{"formula": "Co3AuSn2", "case": "(10-10) slab, ca. 11 Å thick, in the ordered crystal's own setting, outermost Sn sites occupied by Si", "xc": "HSE", "calculated band gap [eV]": 0.00}
{"formula": "CuPSe", "sg": "Pnma, orthorhombic", "case": "(001) slab, film thickness 10.7 Å", "xc": "r²SCAN", "specific surface energy [J/m²]": 1.09}
{"formula": "TiN3Cl3", "sg": "P-1, triclinic", "case": "neutral Ti vacancy defect (Vac_Ti), calculated in a cell of 28 atoms", "xc": "r²SCAN+D3(BJ)", "avg. 1NN radial relaxation around the defect (+ outward, − inward) [Å]": 0.018, "maximum displacement of a host atom from its unrelaxed position [Å]": 1.997}
{"formula": "V2Se", "sg": "P4/nmm, tetragonal", "xc": "TM", "density of states N(E) averaged over approximately E_F ± 0.4 eV [states/eV per atom]": 0.787}
{"formula": "Ni3Cu2Ga", "sg": "Cmmm, orthorhombic", "case": "neutral Ga on the Cu site (Ga_Cu), 36 atoms per supercell, pure elements as reference", "xc": "HSE", "remark": "doubtful: it includes the strain energy of another functional's geometry", "formation energy [eV]": -1.47}
{"formula": "cobalt phosphoselenide", "sg": "Pbca, orthorhombic", "case": "(001) slab, film thickness 16.6 Å", "xc": "GGA-PBEsol", "ionization potential (IP) [eV]": 4.85}
{"formula": "ThIn2PbTe4", "sg": "P2/m", "case": "Zn substituting for In (site 1 of 2), 1 in 8", "xc": "MACE-MPA-0 (machine-learned potential)", "substitution energy [eV]": 0.89}
{"formula": "In4GaAl3N8", "sg": "Cm", "case": "neutral N vacancy (site 6 of 8), 32-atom cell", "xc": "r²SCAN", "remark": "doubtful", "net spin magnetic moment per cell [μ_B]": 0.249, "maximum local spin moment [μ_B]": 0.028}
{"formula": "Pt2CuGa", "sg": "I4/mmm", "case": "(100) surface, 9.9 Å film", "xc": "MS-PBEl", "work function φ [eV]": 4.88}
{"formula": "Ti2NbAl9", "sg": "I4/mmm", "xc": "r²SCAN+SOC", "density of states N(E) averaged over approximately E_F ± 0.4 eV [states/eV per atom]": 0.334}
{"formula": "LaBiAl2O6", "sg": "Imm2", "case": "P substituting for O (site 2 of 3), 4.17% P", "xc": "GGA-PBEsol", "remark": "doubtful", "calculated energy gap between occupied and unoccupied states [eV]": 0.049}
{"formula": "B7P4AsSb2", "sg": "Cm, monoclinic", "xc": "r²SCAN", "a [Å]": 14.77, "length of lattice vector b [Å]": 3.369, "unit-cell parameter c [Å]": 8.272}